crystal & system & method & remark & log10(r_Mo(110) / r_H:Si$_3$N$_4$), lower limit, at 400 °C & log10(r_Mo(110) / r_H:Si$_3$N$_4$), lower limit, at 550 °C & upper bound of lg(r(Mo(110))/r(H-terminated Si$_3$N$_4$)) at T = 400 °C & upper bound of lg(r(Mo(110))/r(H-terminated Si$_3$N$_4$)) at T = 550 °C \\
\hline
bare Mo(110) versus β-Si3N4(0001) with 6.0 Si-H and 6.0 NH per nm² & initial uptake of MoF6 with no inhibitor, p$_{precursor}$ = 10 Pa & transition-state theory on r2SCAN+rVV10 (no better than guessing on published processes) & this method missed its lab check on sticking probabilities; first steps on ideal surfaces, not a film's selectivity; the limits are for a further step that takes 1 s or no time; this approach missed its lab check on selectivity; uptake on H-terminated Si3N4 is rough; uptake on Mo(110) may be too high & 0.0 & 6.4 & 18.9 & 18.5 \\